Simulation summary

β-Si<sub>3</sub>N<sub>4</sub>(0001) termination carrying 6.0 NH<sub>2</sub> + 6.0 NH per nm², surface N atom (bonded to 2 H and Si, and to Hf of the adsorbate; donating an H bond to N; level with the adsorbate-free surface's top heavy atom) beside intact adsorbed Hf(OMe)4, surface coverage 0.67 nm⁻² | r2SCAN on r2SCAN+rVV10 geometries | Bader charge of N (ground state): -1.66 e | Bader charge of N (with the core hole, counting its charge): -1.47 e
wurtzite AlN, rhenium substituting for aluminum (Re<sub>Al</sub>), charge 0, atom: N with 3 Al at 1.87 to 1.88 Å and 1 Re at 2.01 Å, 2.0 Å from the defect | r2SCAN | Bader charge of N (ground state): -2.09 e | change in the Bader charge of N (from the perfect crystal): 0.31 e
hydroxylated monoclinic HfO2(-111), with 2.3 terminal OH and 2.3 bridging OH per nm², N atom (in C4H11HfN2; bonded to 2 C and Hf, and to Hf of the surface; N-C 1.47 to 1.48 Å, N-Hf 2.16 Å, N-surface Hf 2.55 Å) of the adsorbed product of the step O-Hf(NMe2)3* → O-Hf(NMe2)(NMeCH2)* + HNMe2 (earlier: Hf(NMe2)4 binds at O-H and loses NMe2 as HNMe2), coverage 0.76 per nm² | r2SCAN on r2SCAN+rVV10 geometries (remark: the product may have lower forms) | Bader charge of N (ground state): -1.31 e | Bader charge of N (with the core hole, counting its charge): -1.22 e | adsorbate's gain of Bader electrons with the core hole (which overstates the charge transfer): 0.23